Computed values

Task: estimate the optB86b-vdW on r2SCAN geometries result for vacancy-assisted Re migration in titanium silicon carbide (Ti₃SiC₂) (P6₃/mmc, hexagonal) (on the Si sublattice, in a pair with one Si vacancy) (remark: not checked against measurements).
Answer: solute–vacancy binding enthalpy at 0 K (positive when the pair is bound) 0.06 eV

Task: estimate the r2SCAN+rVV10 result for a self-standing CeO₂(111) film of 6 cationic layers derived from the bulk Fm-3m fluorite structure (dopants in the second cation layer: 1 Zr for Ce in a bare 1×2 cell of 102 Å²) (remark: not checked against measurements).
Answer: average bond-vector change from doping in cation layer 1, counting from the doped side 0.03 Å, average bond-vector change from doping in cation layer 2, counting from the doped side 0.04 Å, average bond-vector change from doping in cation layer 3, counting from the doped side 0.02 Å, average bond-vector change from doping in cation layer 4, counting from the doped side 0.01 Å, average bond-vector change from doping in cation layer 5, counting from the doped side 0.00 Å and average bond-vector change from doping in cation layer 6, counting from the doped side 0.00 Å

Q: What does rev-vdW-DF2 give for the band of the bend of CH bonded to two C and two Mo (mixed with the C-C stretch of CH bonded to two C and two Mo; C-C stretch of CH bonded to two C and Mo; the 5th highest in wavenumber of 7 such; one mode per cell) at the reacting site before the step C5H5* + H* → CpH (earlier: CpH dissociates at a bond to H) on bare Mo(110) (1.1 nm² cell) (remark: not checked against measurements)?
A: The IR band intensity per simulation cell (electric field along the surface normal) is 3.4 km/mol.

Task: estimate the DFT-r2SCAN result for a complex of substitutional Si and a Li interstitial in α-germanium (+1 charge state, lattice parameters fixed at experimental values) (remark: such values missed their lab check; one k-point can split like atoms by about 0.3 eV).
Answer: average change in germanium 2p binding energy from its perfect-crystal value for 2 atoms 2.0 Å from the defect center (initial-state approximation) 0.34 eV, average change in germanium 2p binding energy from its perfect-crystal value for 4 atoms 3.2 Å from the defect center (initial-state approximation) 0.33 eV, average change in germanium 2p binding energy from its perfect-crystal value for 2 atoms 3.4 Å from the defect center (initial-state approximation) 0.16 eV, average change in germanium 2p binding energy from its perfect-crystal value for 2 atoms 3.5 Å from the defect center (initial-state approximation) 0.35 eV, Ge 2p initial-state CLS (binding-energy scale, perfect-crystal reference) of one atom at a distance of 4.3 Å from the defect centre 0.31 eV and average change in germanium 2p binding energy from its perfect-crystal value for 3 atoms 5.1 Å from the defect center (initial-state approximation) 0.16 eV

Task: estimate the r2SCAN+rVV10 result for the reaction Mg-O + H2 → Mg-H + H-O of one molecule with one Mg-O bond in vitreous MgSiO₃ (at one 1.91 Å bond picked for a low transition state, with the attacked Mg bonded to 5 O, and the leaving O to 1 Si and 2 Mg at angles of 88° and 170° to the bond, at the transition state) (remark: a learned potential made the glass; other bonds change too; the attacked bond doesn't fully break).
Answer: attacked-Mg Bader charge 1.68 e, Bader charge of the leaving oxygen -1.54 e, QTAIM charge of the molecule's attacking H atom -0.70 e and Bader charge on the transferred H atom 0.64 e

Q: What does PBEsol on rescaled r2SCAN geometries give for the bound N–vacancy pair, with the vacancy on the Si site, in tungsten disilicide (WSi₂) (I4/mmm, tetragonal) (N neighboring 1 Si and 4 W, vacancy creation included, reference states: N₂(g) for added N, elemental silicon for removed Si) (remark: not checked against measurements; vacancy energies converge slowly with the cell's size in this crystal)?
A: The heat of solution without zero-point correction is 3.32 eV and the ZPE-corrected solution energy (ZPE from r2SCAN) is 3.33 eV.

Task: estimate the HSE06 on r2SCAN geometries result for an In atom (bonded to 6 O; 3.59 Å from the defect) at an O vacancy (charge +2; the missing O was bonded to 2 In and 2 Ga; nearest metals Ga at 2.4 Å, In at 2.5 Å, Ga at 2.6 Å, In at 2.9 Å and In at 3.6 Å) in In-Ga-Zn oxide (amorphous, 2:3:1 metal atomic ratio) (remark: such values missed their lab check, which had only other elements; a learned potential made the glass; the sign means little, as η is near 1).
Answer: C_Q(¹¹⁵In) -205 MHz

Q: What does DFT (LDA) give for Ca-substituted Pbca Hf₀.₇₅Zr₀.₂₅O₂ (antipolar orthorhombic), Ca/(all cations) = 3.12%, compensating O vacancy site fraction = 1.56% (unstressed, disorder represented by a single Hf₂₃Zr₈CaO₆₃ quasirandom cell) (remark: not checked against measurements)?
A: The calculated VBM–CBM gap (counting any defect levels) is 3.79 eV.

Q: What does transition-state theory on r2SCAN+rVV10 give for a single Zn adatom at a close-packed step of Ag(100) (remark: this method missed its lab check on barriers; a lower route may have been missed)?
A: The Γ_hop per path for step descent at 25 °C is 75000 s⁻¹, the Γ_hop per path for step descent at 100 °C is 2.8e+06 s⁻¹, the Γ_hop per path for step descent at 250 °C is 1.8e+08 s⁻¹ and the Γ_hop per path for step descent at 400 °C is 1.8e+09 s⁻¹.

Q: What does PBEsol on HSE06 geometries give for Mn on Si's site in 3C-SiC (F-43m) (3C polytype, charge -2, spin 5/2, about Td symmetry, nucleus: C with 4 Si at 1.88 to 1.90 Å, 3.61 Å from the atom with the most spin, mean of 12 alike)?
A: The A_iso(¹³C) is 1.10 MHz, the axial component b of the carbon-13 hyperfine tensor (A∥ = a + 2b) is 0.31 MHz and the Voronoi atomic spin population ρ is 0.007 electrons.

Q: What does DFT-r2SCAN give for an O atom (bonded to 2 Ga and 1 Zn; 2.40 Å from the defect) at an O vacancy holding one H (charge -1; as H on metal; the missing O was bonded to 1 In, 1 Ga and 1 Zn; nearest metals Ga at 1.7 Å, Zn at 1.7 Å, In at 2.4 Å, Ga at 2.6 Å and In at 2.9 Å) in amorphous InGaZnO4 (remark: not checked against measurements; a learned potential made the glass; it may ionize in a larger cell; metals trap two of the electrons, and in HSE06 such forms are almost never as stable as charge +1; without the cell's charged background, about 0.2 eV higher per unit of positive charge; with the core hole its sign may differ)?
A: The initial-state chemical shift of the O 1s binding energy from its mean in the defect-free film is -0.18 eV and the initial-state oxygen 1s core-electron binding energy minus that of the same atom without the defect is -0.46 eV.

Task: estimate the DD-r2SCAN result for Hf on Ga's site in zinc-blende GaP (F-43m) (in its lowest form at each charge) (remark: not checked against measurements).
Answer: diagonal component of the isotropic elastic dipole tensor, P11 = P22 = P33 (charge state +1, EF at VBM, positive for lattice expansion) 7.3 eV

Q: What does transition-state theory on HSE06-D3(BJ)//r2SCAN+rVV10 give for the reaction O-H* + AlMe3 → O-AlMe2* + CH4 (first ligand exchange) on GaAs(110), with one OH on each top Ga and one H on each top As (1.35 nm² cell) (remark: r2SCAN+rVV10 missed its lab check on barriers)?
A: The log10 r (r in s⁻¹ per free site), from the gas phase at 1 Torr and 400 °C is 4.6, the log10 of the rate constant in s⁻¹ from the adsorbed state at 100 °C is 3.3, the log10 of the rate constant in s⁻¹ from the adsorbed state at 200 °C is 5.4, the log10 of the rate constant in s⁻¹ from the adsorbed state at 300 °C is 6.8 and the log10 of the rate constant in s⁻¹ from the adsorbed state at 400 °C is 7.7.

Task: estimate the PBEsol ΔSCF on r2SCAN geometries result for a complex of La replacing Al and La replacing Al in α-alumina (R-3c, rhombohedral) (charge 0, atom: O with 4 Al at 1.89 to 2.12 Å and 1 La at 2.85 Å, 2.8 Å from the defect) (remark: such values missed their lab check).
Answer: ΔBE(O 1s) vs. defect-free bulk 0.25 eV

Task: estimate the LAK on r2SCAN geometries result for heavily molybdenum-doped ZnO (P63mc, 6.25% of the zinc replaced, 2.6×10²¹ dopant atoms/cm³) (neutral dopant superlattice, lattice fixed at the undoped r2SCAN value, Cs site, without SOC) (remark: not checked against measurements; another form is close in energy, and other methods may prefer it).
Answer: Fermi level position above the CBM (pristine host, same electron density, compensating jellium) 1.746 eV

Task: estimate the r2SCAN with semicore states result for an O atom (bonded to 1 In and 3 Zn at 1.93 to 2.14 Å) in amorphous indium-zinc oxide (1:2 In:Zn) (no defects, quench #6) (remark: such values missed their lab check; a learned potential made the glass).
Answer: ¹⁷O C_Q 2.25 MHz

Q: What does a mean-field microkinetic model on r2SCAN+rVV10//rev-vdW-DF2 (worse than guessing on published processes) give for thermal ALD of Cu on Cu(111) from [Cu(Me-amd)]2, then chd (doses: 10 Pa for 2 s then 100 Pa for 10 s, with 5 s purges, Me-amd: N,N'-dimethylacetamidinate, chd: 1,3-cyclohexadiene) (remark: this model missed its lab check; the precursor already loosens a ligand as it lands; the model has no sink for the precursor's carbon, so any that stays limits growth)?
A: The bottom of the ALD process temperature window, scan of 50–400 °C is 50 °C.

Task: estimate the HISS result for In on Si's site next to Pt on Si's site in diamond cubic Si (Fd-3m) (net spin 1 μB at charge 0 and 0 μB at charge -1) (remark: such values missed their lab check).
Answer: Franck–Condon shift dFC in charge state 0, from the geometry of charge state -1 0.17 eV, Huang–Rhys factor S for relaxation in charge state 0 from the geometry of charge state -1 13, effective phonon frequency ħΩ for charge state 0 in the 0/-1 configuration coordinate diagram 13 meV, Franck–Condon shift dFC in charge state -1, from the geometry of charge state 0 0.20 eV, Huang–Rhys factor S for relaxation in charge state -1 from the geometry of charge state 0 14 and effective phonon frequency ħΩ for charge state -1 in the 0/-1 configuration coordinate diagram 14 meV

Task: estimate the DFT-HSE06 result for N on O's site next to Sn on Hf's site in monoclinic HfO2 (P21/c) (charge 0, spin 1/2, on the O site with 3 Hf at a mean 2.08 Å, about C1 symmetry, nucleus: Hf with 6 O at 2.03 to 2.23 Å and 1 N at 2.16 Å, 2.16 Å from the atom with the most spin) (remark: this charge is never the stable one).
Answer: Voronoi atomic spin population ρ -0.002 electrons, integrated s spin density inside the atomic PAW sphere -0.001 electrons, l = 1 component of the spin population in the atom's PAW sphere -0.001 electrons and d-orbital spin population in the atom's PAW sphere -0.005 electrons

Task: estimate the r2SCAN with semicore states result for an In atom (bonded to 6 O at 2.18 to 2.24 Å) in amorphous In-Ga-Zn oxide (In:Ga:Zn = 2:1:3) (defect-free, quenched sample 4) (remark: such values missed their lab check, which had only other elements; a learned potential made the glass; the sign means little, as η is near 1).
Answer: C_Q(¹¹⁵In) 143 MHz

Task: estimate the HISS result for a complex of Ge replacing Si and P replacing Si in β-silicon nitride (μ_tot(q = +1) = 0 μB, μ_tot(q = 0) = 1 μB) (remark: one charge is never the lowest (negative U); the carrier changes its orbital on the way; from an extrapolated curve; such barriers missed their lab check, and real ones can be far lower).
Answer: classical barrier for electron capture at charge state +1 (configuration-coordinate diagram) 0.00 eV

Q: What does RPBE on r2SCAN geometries give for the recoil ejection of W from the surface of Cl-modified W(110) (4.7 Cl nm⁻² added to the bare surface) (surface-normal outward recoil, W with 10 W-W / 2 W-Cl bonds to the surface, 1.83 Å below the topmost atom, lateral cell 0.85 nm², 0 K) (remark: the same calculation in r2SCAN missed its lab check on differences between elements' cohesive energies; the free atom's calculated spin isn't the real one's)?
A: The single-point removal energy of neutral W with no geometry optimization is 8.63 eV.

Task: estimate the r2SCAN+rVV10 result for a single Mo adatom on monolayer WS₂ under 1.5% of biaxial tension (remark: this method missed its lab check on barriers; the adatom is metastable, as it's lower once it enters or rearranges the surface; functionals disagree on its spin).
Answer: Ed (hopping, easiest direction) 0.097 eV

Task: estimate the rev-vdW-DF2//r2SCAN+rVV10 result for the reaction O-Y(C5H5)2* + H2O → O-Y(C5H5)(OH)* + CpH (co-reactant's ligand exchange; following O-H* + YCp3 → O-Y(C5H5)2* + CpH; the grafted Y is bonded to one O and one OH of the surface) on α-cristobalite SiO₂(101) slab with 4.9 single Si–OH groups per square nanometer of surface (A_cell = 1.63 nm²) (remark: r2SCAN+rVV10 missed its lab check on barriers; the path ends above the lowest product, and the step's own rise may be far lower).
Answer: overall activation energy (maximum energy increase from any state to any later state, including desorption) 1.66 eV

Task: estimate the PW6B95-D3(BJ)//ωB97X-D3(BJ) result for the reactant complex (RC) for the insertion reaction Ta(CH₃)₃Cl₂ + SiHCl → Ta(SiHClCH₃)(CH₃)₂Cl₂ in the gas phase (multiplicity = 1) (remark: not checked against measurements).
Answer: relative enthalpy at 298 K (vs. separated reactants) -85.4 kJ mol⁻¹

Task: estimate the harmonic transition-state theory on optB88-vdW//rev-vdW-DF2 result for the reaction NbHCp2* → NbCp2* + H* on Si-terminated NbSi2(10-12) (remark: the same calculation in rev-vdW-DF2 missed its lab check on barriers; an adsorbate's ring lies on the surface, and has nearly left its metal; the surface itself rearranges; the barrier may be far too high, as the path may not begin at the reactant's lowest pose).
Answer: lg(k_rev/s⁻¹) at 300 °C, site-normalised, unit coverages 6.2

Q: What does r2SCAN+rVV10 give for beryllium- and zirconium-codoped wurtzite AlN, with 12.5% and 12.5% of cation sites occupied, respectively (unstressed, disorder represented by a single Al₃₆Be₆Zr₆N₄₈ quasirandom cell)?
A: The ū (cell-averaged internal parameter) is 0.3907.

Task: estimate the ωB97M-V/SMD//B3LYP-D4 result for the second transition state in the aqueous cleavage of the Si-Ge bond of Si(OH)3-GeH3 (a cluster model of SiGe) by acid hydrolysis with H3O⁺ (3 further explicit waters, etchant at 1 mol/L, associative path; at this point: Si-Ge breaks and H transfer).
Answer: bond order (Wiberg) of the Si–Ge linkage to the departing fragment 0.30, IAO-derived charge of the silicon center 1.85 e and intrinsic atomic orbital (IAO) charge of the departing germanium -0.32 e

Q: What does DFT-PBEsol give for the interstitial C atom diffusing along the (101) twin boundary of C54-structure TiSi₂ (taking a as the shortest and c as the longest cell axis) (remark: not checked against measurements)?
A: The [010] migration barrier is 2.16 eV, the [-101] migration barrier is 2.04 eV, the lowest activation energy for migration along the boundary minus that in the bulk is 1.10 eV and the migration barrier in the easiest direction minus the bulk's, plus the segregation energy is 0.14 eV.

Q: What does rev-vdW-DF2//r2SCAN+rVV10 give for PH3 adsorbed on fluorinated wurtzite ZnO(0001), with 5.6 bridging F per nm² (coverage 0.92 per nm², intact) (remark: not checked against measurements; the slab has an unscreened polarization field; a bond of the surface opens)?
A: The adsorption energy E_ads (negative = exothermic) is -0.83 eV.

Q: What does binary-encounter-Bethe (BEB) theory on G0W0 levels//ωB97X-D3(BJ) give for gaseous NI3 (name: nitrogen triiodide) (remark: not checked against measurements)?
A: The electron-impact TICS at 10 eV is 0.395 Å², the electron-impact TICS at 12 eV is 2.45 Å², the electron-impact TICS at 15 eV is 5.77 Å², the electron-impact TICS at 20 eV is 10.3 Å², the electron-impact TICS at 30 eV is 15.5 Å² and the electron-impact TICS at 50 eV is 18.4 Å².

Q: What does r2SCAN on HSE06 geometries give for Y on Al's site next to interstitial N in wurtzite AlN (P63mc) (charge +2, spin 1/2, about C1 symmetry, nucleus: Al with 5 N at 1.86 to 2.14 Å and 2 Al at 2.61 to 2.62 Å, 1.88 Å from the atom with the most spin)?
A: The quadrupole coupling constant CQ(²⁷Al) is 10.7 MHz and the Voronoi atomic spin population ρ is 0.010 electrons.